crystal  space group  case  theory  remark  result
wolframite-type indium orthovanadate  -  -  HSE06  -  calculated energy gap 3.0 eV
ordered HfZrCo₂Zn₀.₅Cd₀.₅  C2  -  r2SCAN  -  DOS near E_F (about ±0.4 eV) 0.818 states/eV per atom; highest zone-center phonon frequency of the computed cell 248.8 1/cm; HfZrCo₂Zn–HfZrCo₂Cd mixing energy (Imm2 endmembers as reference) 1.221 meV/atom
ordered In₀.₂Ga₀.₆Al₀.₂Sb  R3m  -2% (0001) biaxial strain  PBEsol  -  lowest optical phonon frequency at Γ (imaginary shown as negative) 27.62 1/cm
ordered HgS₀.₇₅Te₀.₂₅  R3m  -  HISS+SOC  -  calculated energy gap 0.0 eV
AgAuS₂  C2/m  ε_[100] = +1%, uniaxial  rVV10  -  DOS near E_F (about ±0.2 eV) 0.102 states/eV per atom; E_strain 0.127 meV/atom; σ_uniaxial (tensile > 0) 0.207 GPa
NbMoN₂  Pnnm  -  optB88-vdW  -  DOS near E_F (about ±0.2 eV) 0.450 states/eV per atom
La₃FeIn  P4mm  -  r2SCAN  doubtful  average nearest-neighbor distance ⟨d_NN⟩ 2.708 Å
LuTi₂Mn₃  P4/mmm  -  PBEsol  without LO-TO splitting  maximum zone-center phonon frequency (no LO-TO splitting) 247 1/cm
Sn₂GeS₂Se₄  P3m1  -  optB88-vdW  without LO-TO splitting  maximum zone-center phonon frequency (no LO-TO splitting) 304 1/cm
PdGa₂S₄  C2/m  -  LDA  -  DOS near E_F (about ±0.2 eV) 0.479 states/eV per atom
gallium orthoniobate  F-43m  -  r2SCANh  -  calculated minimum direct band gap 6.445 eV
Al4PAs2Sb  R3m  -  PBEsol  doubtful  mean high-frequency relative permittivity 9.944; mean phonon thermal conductivity κ_ph at a temperature of 300 K 28.49 W/m·K; lattice thermal conductivity perpendicular to the c axis at 300 K 33.27 W/m·K; lattice thermal conductivity in the c direction at 300 K 18.95 W/m·K; isotopically pure lattice thermal conductivity κ_pure at 300 K, averaged over x, y and z 28.77 W/m·K; direction-averaged n(0) 3.153